DFT results

* aqueous [Te(C2HO4)(OH)3(H2O)2], octahedral, singlet, ligand bound by 1 carboxyl O, protonated at carboxyl O; ligand, in any protonation state: oxalate: B3LYP-D4/C-PCM with 12 explicit outer waters mean Te–O_carboxyl distance 2.599 angstrom, average Te–O(hydroxide) bond length 1.970 angstrom, average Te–Ow bond distance 2.668 angstrom, nHB donated to outer-shell waters 5, number of H-bonds accepted from outer-shell waters 4